First-principles data

With MGGAC, we obtain for CoPtNi3Al5 (I4mm, no. 107) (ε_biax = +3% in the (001) plane) a DOS within ~0.4 eV of EF of 0.508 states/eV per atom.
Calculations on Fe2Ir5Si (Pbam, no. 55) with hybrid DFT (HSE06) (remark: not the ground state) yield a DOS within ~0.4 eV of EF of 0.294 states/eV per atom, a spin polarisation of the electronic states near the Fermi level of 27.04 % and a maximum site-projected spin moment of 3.719 μB.
With AM05, we obtain for Fe4Mn8In3Ga (Pm-3m) a DOS within ~0.4 eV of EF of 0.991 states/eV per atom, a spin polarisation of the electronic states near the Fermi level of 14.79 % and a maximum site-projected spin moment of 2.718 μB.
With BLYP, we obtain for Y5Sn3N8 (R-3m, no. 166) a DOS within ~0.4 eV of EF of 0.426 states/eV per atom.
With DFT-PBEsol, we obtain for Ti2CrCoPt2Al2 (F222) a DOS within ~0.4 eV of EF of 0.613 states/eV per atom, a spin polarisation of the electronic states near the Fermi level of 0.59 %, a maximum site-projected spin moment of 0.694 μB and an E − E(P-4m2 ordering) of 46.77 meV per atom.
With BEEF-vdW, we obtain for Ca8Zn6AlCd (Cmmm, no. 65) a DOS within ~0.4 eV of EF of 0.670 states/eV per atom.
With DFT-PBEsol, we obtain for La2Ni2O5 (C2/c) (at 4 GPa) a DOS within ~0.4 eV of EF of 0.263 states/eV per atom, a spin polarisation of the electronic states near the Fermi level of -32.61 % and a maximum site-projected spin moment of 0.896 μB.
Calculations on BiSb3S3 (R-3m, no. 166) (ε_biax = -2% in the (0001) plane) with DFT (r2SCAN) yield a DOS within ~0.4 eV of EF of 0.087 states/eV per atom.
With DFT-PBEsol, we obtain for Ga3B5N6Sb2 (Pm, no. 6) (remark: doubtful: the cells may differ in a second way, such as a distortion that only some of them made, so their differences needn't come from the stated change) a DOS within ~0.4 eV of EF of 0.128 states/eV per atom.
Calculations on Nb2PdPtGe2 (Pmc2_1, no. 26) with rev-vdW-DF2 yield a DOS within ~0.4 eV of EF of 0.619 states/eV per atom.
Calculations on Sc2HfZr2Co2 (P1, no. 1) (uniaxial strain ε = +1% along [100]) with DFT (r2SCAN) (remark: doubtful: the average over energy may be far from the value at the Fermi level itself, and can even change the other way) yield a DOS within ~0.4 eV of EF of 1.073 states/eV per atom.
Calculations on Y2Au2ZnHg2 (P1) with DFT (r2SCAN) (remark: doubtful: a label or description may not fit the structure that was computed) yield a DOS within ~0.4 eV of EF of 0.477 states/eV per atom.
With DFT (r2SCAN), we obtain for CaPdGa (P2_1/c, no. 14) a DOS within ~0.4 eV of EF of 0.383 states/eV per atom.
Calculations on CoPd3Au2Sn8 (Pm, no. 6) with optB86b-vdW yield a DOS within ~0.4 eV of EF of 0.418 states/eV per atom.
Calculations on Sc4CSeS2 (Imma, no. 74) (46% unlike-species pairs, Imma ordering) with hybrid DFT (HSE06) yield a DOS within ~0.4 eV of EF of 0.257 states/eV per atom.
Calculations on NbN (Cmcm, no. 63) with WC yield a DOS within ~0.4 eV of EF of 0.321 states/eV per atom.
Calculations on Sc3WN4 (P2/c, no. 13) with DFT-PBEsol yield a DOS within ~0.4 eV of EF of 0.196 states/eV per atom.
With MS-PBEl, we obtain for IrO2 (Pa-3) (at 10 GPa) a DOS within ~0.4 eV of EF of 0.605 states/eV per atom.
With hybrid DFT (HSE06), we obtain for CeSb5 (C2/m, no. 12) a DOS within ~0.4 eV of EF of 0.614 states/eV per atom.
Calculations on Ag3Cu2F7 (I4/mmm, no. 139) (at p = 16 GPa) with DFT-PBEsol yield a DOS within ~0.4 eV of EF of 0.279 states/eV per atom.
Calculations on Cd7S5SeTe (R3m, no. 160) (at p = 3 GPa) with DFT (r2SCAN) yield a DOS within ~0.4 eV of EF of 0.088 states/eV per atom.
With r2SCAN+SOC, we obtain for UPd2Ge2 (I4/mmm, no. 139) a DOS within ~0.4 eV of EF of 0.921 states/eV per atom, a maximum site-projected spin moment of 2.376 μB and a maximum magnitude of the site-projected orbital moment of 1.393 μB. When it is measured, the ordered moment is 2 μB (ThCr2Si2 type, for U).
With HSEsol, we obtain for FeCuGe (Cmcm, no. 63) (cell parameters taken from FeCuSi) a DOS within ~0.4 eV of EF of 0.252 states/eV per atom and a maximum site-projected spin moment of 2.648 μB.
With LDA+SOC, we obtain for Zr2FeZn3 (P63/mmc) a DOS within ~0.4 eV of EF of 0.984 states/eV per atom and a maximum magnitude of the site-projected orbital moment of 0.032 μB.
Calculations on Ag2Te2O7 (Imma) (-0.75% biaxial strain in the (001) plane) with DFT (r2SCAN) (remark: doubtful: the average over energy may be far from the value at the Fermi level itself, and can even change the other way) yield a DOS within ~0.4 eV of EF of 0.295 states/eV per atom.
Calculations on LaMn2Ge2N (Cmmm) with r2SCAN-L yield a DOS within ~0.4 eV of EF of 0.549 states/eV per atom and a maximum site-projected spin moment of 2.589 μB.
With DFT-PBEsol, we obtain for Ta2Nb2MoP5 (P-6m2) (-1.5% uniaxial strain along [11-20]) a DOS within ~0.4 eV of EF of 0.296 states/eV per atom, an elastic strain energy of 2.831 meV per atom and a uniaxial stress (+ tensile, − compressive) of -3.814 GPa.
Calculations on VCo3 (P6_3/mmc, no. 194) (ε_biax = -2% in the (10-10) plane) with r2SCAN+rVV10 yield a DOS within ~0.4 eV of EF of 0.776 states/eV per atom, an elastic strain energy of 16.04 meV per atom and an average in-plane normal stress (+ tensile, − compressive) of -12.79 GPa.
Calculations on Ag2GeS3 (Imm2, no. 44) with DFT (r2SCAN) yield a DOS within ~0.4 eV of EF of 0.098 states/eV per atom.
With DFT (r2SCAN), we obtain for SrAuIn (Pnma, no. 62) (ε_biax = +1.5% in the (001) plane) a DOS within ~0.4 eV of EF of 0.478 states/eV per atom, an elastic strain energy of 1.967 meV per atom and an average in-plane normal stress (+ tensile, − compressive) of 0.776 GPa.
Calculations on LaCuSb2O7Cl (P4/mmm, no. 123) (at p = 3 GPa) with MS0 (remark: doubtful: the run may have ended in a false, metastable or unconverged electronic or spin state) yield a DOS within ~0.4 eV of EF of 0.213 states/eV per atom and a maximum site-projected spin moment of 0.000 μB.
Calculations on HfZrIn6 (P4/mmm, no. 123) with vdW-DF-cx yield a DOS within ~0.4 eV of EF of 0.322 states/eV per atom.